DFT results

| crystal | space group | case | theory | remark | ¹⁷O principal hyperfine coupling constant (smallest in magnitude) [MHz] | principal component of A(¹⁷O) with the second-largest magnitude [MHz] | principal component of A(¹⁷O) with the largest absolute value [MHz] | core contribution to the ¹⁷O Fermi contact term [MHz] |
|---|---|---|---|---|---|---|---|---|
| monoclinic ZrO2 | - | H_i–La_Zr, charge -1, spin 1/2, about C1 symmetry, nucleus: O with 4 Zr at 2.14 to 2.26 Å, 2.19 Å from the atom with the most spin | HSE06 | this charge is never the stable one | 5.04 | 7.32 | -13.5 | 3.44 |
| sapphire (Al2O3) | - | Cl_O–Ca_Al, charge +2, spin 1, about C1 symmetry, nucleus: O with 4 Al at 1.88 to 2.11 Å and 1 O at 2.13 Å, 7.16 Å from the atom with the most spin | HSE06 | - | 9.63 | 9.74 | -107 | 32.7 |
| HfO2 | Pca21 | Al on Hf's site next to F on O's site, charge -1, spin 1/2, on the O site with 3 Hf at a mean 2.10 Å, about C1 symmetry, nucleus: O with 4 Hf at 2.10 to 2.27 Å, 2.27 Å from the atom with the most spin | HSE06 | this charge is never the stable one; the electron may be partly the host's own | -7.66 | -8.09 | -28.3 | 4.55 |